rhombohedral CsInBr2 in R-3m / r2SCAN meta-GGA / effective mass of electrons 0.48 m_0
TaNbAsP3 in Cm / r2SCAN meta-GGA / ΔE_f -0.71 eV per atom
monoclinic ordered WSe0.5STe0.5 in Cm, ε_[001] = -0.5%, uniaxial / HSE06 hybrid DFT / calculated smallest valence-to-conduction band gap at the same k-point 1.065 eV
VNb2 in I4/mmm / PET-OMat-S (machine-learned potential) / lowest Γ-point phonon frequency excluding acoustic modes (imaginary reported as negative) 154.0 1/cm
orthorhombic Li2SiSe3 in Imm2 / r2SCAN-L / effective mass of electrons 0.43 m_0
trigonal Pb2MgS3 in P-3m1 / r2SCAN meta-GGA (remark: without LO-TO splitting) / maximum zone-center phonon frequency (no LO-TO splitting) 285 1/cm
triclinic Ag2TlBiI4Br2 in P1, at the lattice parameters of Na2TlBiI4Br2 / r2SCAN meta-GGA / lowest Γ-point phonon frequency excluding acoustic modes (imaginary reported as negative) 22.62 1/cm / average ε_∞ 5.003 / directionally averaged long-wavelength refractive index 2.237
orthorhombic Ti2Cr in Cmcm / DFT (PBEsol) / mean atomic volume 14.6 Å³/atom